crystal	space group	theory	result
β-Li2TiO3	C2/c	r²SCAN+rVV10	averaged effective mass of the heavier carrier type (electron or hole) 2.16 m_0; average effective mass m* of the heavier charge carrier relative to that of the lighter one 1.14
tetragonal ordered Sr0.5Ca0.5PbS2	P4/nmm, no. 129	r²SCAN	averaged effective mass of the heavier carrier type (electron or hole) 0.31 m_0